InGaZnO4 (amorphous, quench rate = 270 K/ps), O atom (bonded to 2 In and 1 Ga; 3.14 Å from the defect) at an O vacancy (charge +2; the missing O was bonded to 1 In, 1 Ga and 1 Zn; nearest metals Zn at 2.1 Å, In at 2.5 Å, Ga at 3.0 Å, Ga at 3.1 Å and Ga at 3.5 Å) by r²SCAN (remark: not checked against measurements; a learned potential made the glass; without the cell's charged background, about 0.2 eV higher per unit of positive charge; with the core hole its sign may differ) => O 1s binding energy shift without final-state effects, relative to the O average in the defect-free film -0.01 eV, O 1s binding energy shift in the initial-state approximation, relative to the same atom without the defect 0.23 eV
amorphous phase of In-Ga-Zn-O with 2:2:1 cation stoichiometry, O atom (bonded to 2 In and 1 Ga; 3.38 Å from the defect) at interstitial H (charge -1; as a hydroxyl; nearest metals In at 2.6 Å, Ga at 2.7 Å, In at 2.8 Å, In at 2.9 Å and In at 2.9 Å) by r²SCAN (remark: not checked against measurements; a learned potential made the glass; the structure isn't a minimum in HSE06; metals trap two of the electrons, and in HSE06 such forms are almost never as stable as charge +1; includes a lasting rearrangement of the glass; without the cell's charged background, about 0.2 eV higher per unit of positive charge; with the core hole its sign may differ) => O 1s binding energy shift without final-state effects, relative to the O average in the defect-free film -0.17 eV, O 1s binding energy shift in the initial-state approximation, relative to the same atom without the defect -0.48 eV